Calculated properties

With PBEsol ΔSCF on r2SCAN+rVV10 geometries, we obtain for a Mg atom (bonded to 7 C, and to N of the surface) of intact adsorbed MgCp2 on distorted cubic TaN(100) without adsorbates (adsorbate coverage of 0.65 per nm²) (remark: not checked against measurements; the thin slab distorts; the surface is metastable, as it has a lower form; partly dissociated, with a bond stretched by over 18%; the slab is probably too thin, so it may be 0.4 eV off) a core-level Mg 2p3/2 binding-energy shift (relative to Mg bonded to 10 C in gaseous MgCp2, after adding the adsorbate-free surface's work function) of -1.83 eV. With r2SCAN ΔSCF on r2SCAN+rVV10 geometries, we obtain for a surface Mg atom (bonded to 5 O, and to O of the adsorbate; 0.1 Å above the adsorbate-free surface's top heavy atom; one of 2 alike) beside reacted hexafluoroacetylacetone (enol) (split into C5HF6O2 (on Mg) and H (on O)) on clean MgO(100) surface (adsorbate coverage of 0.71 per nm²) (remark: its lab check passed, but had no case like this; other products may be lower) a Mg 2p3/2 chemical shift referenced to the substrate's own Mg 2p3/2 line of 0.87 eV, an initial-state contribution to the Mg 2p3/2 core-level shift relative to the substrate peak of 0.66 eV and a final-state relaxation term in BE(Mg 2p3/2) − BE(substrate Mg 2p3/2) of 0.21 eV.